At the PET-OMAD-S (machine-learned potential) level, SnGe2Si2 (R3m) shows a bulk elastic modulus of 64 GPa. According to DFT (PBEsol), Ta3TiMo2 (P4/mmm) has a bulk elastic modulus of 204 GPa. According to r2SCAN meta-GGA, AuNiCo₄ (#123) has a bulk elastic modulus of 188 GPa. At the DFT (PBEsol) level, BiAu₂K₃CsSb (#6) shows a bulk elastic modulus of 17 GPa. At the DFT (PBEsol) level, Rb4HCl3 (Cmmm) shows a bulk elastic modulus of 15 GPa. According to rVV10, NbWS₃Te (#156) has a bulk elastic modulus of 54 GPa. According to PET-OMat-S (machine-learned potential), Zn₆CoSr (#123) has a bulk elastic modulus of 58 GPa. According to DFT (PBEsol), Ga₅InP₄As₂ (#156) has a bulk elastic modulus of 75 GPa.